With r2SCAN + one-dimensional multiphonon theory with HSE06 coupling, we obtain for interstitial O in beta-Si3N4 (P63/m) (net spin 1 μB at charge -1 and 0 μB at charge -2) (remark: one charge is never the lowest (negative U); the carrier changes its orbital on the way; one vibration describes it poorly; from an extrapolated curve; near or past the s-wave limit, so it only shows fast capture; such values missed their lab check badly, and real capture can be far faster) a σp(T = 300 K) for direct multiphonon capture of a hole at a defect of charge -2 of 3.8e-14 cm².
Calculations on technetium on the silicon site in 4H-silicon carbide (P6₃mc) (k configuration on the Si sublattice, M(q = +1) = 2 μ_B, M(q = 0) = 1 μ_B) with DD-r2SCAN + one-dimensional multiphonon theory with HSE06 coupling (remark: other routes probably dominate; depends on where the coupling is taken; such values missed their lab check badly, and real capture can be far faster) yield an electron capture cross section by direct multiphonon emission at 300 K for the defect in charge state +1 of 1.4e-22 cm².